DFT results

ordered Cd0.4Zn0.6Se (Cm), Fe_Zn center (site 1 of 2), 1 in 9; DFT (r2SCAN); unit-cell parameter a 7.162 angstrom; unit cell dimension b 20.80 angstrom; unit-cell edge length c 4.117 angstrom; ⟨d⟩ from the doped site to its 4 NNs 2.477 angstrom; lattice volume change on a per-atom basis 0.072 %
ScTiP(001) surface (P4/nmm), 14.1 Å film; DFT (r2SCAN); work function Φ 2.4 eV
ordered W0.75Mo0.25Ge0.5Si1.5 (C2/m), neutral Vac_Ge center, 36-atom cell, from the pure elements; DFT (r2SCAN); energy of formation 1.8 eV
HoAuPb(110) surface (F-43m), 4.8 Å film; DFT (r2SCAN); magnetic moment per atom 1.3 μB per atom
In3Al3NP5 (P3m1); GFN1-xTB (tight binding); G_VRH 28.15 GPa; aggregate Young's modulus Y (VRH) 74.41 GPa; elastic stiffness c11 114.9 GPa; elastic stiffness c12 52.38 GPa; elastic stiffness c13 42.87 GPa; elastic stiffness c33 120.4 GPa
Sc5PSe4 (I4/m); DFT (r2SCAN); enthalpy of formation -1.9 eV per atom
InAl5Sb5As (Pm); DFT (r2SCAN); mean bond length at the Sb site for 4-fold coordination 2.689 angstrom; mean bond length at the As site for 4-fold coordination 2.577 angstrom
MgNi2AsO6 (R3); OFR2; density of electronic states g(E) within roughly 0.4 eV on either side of the Fermi level 0.228 states/eV per atom; spin polarisation in the vicinity of the Fermi level 99.09 %; maximum spin magnetic moment on a single atom 1.351 Bohr magnetons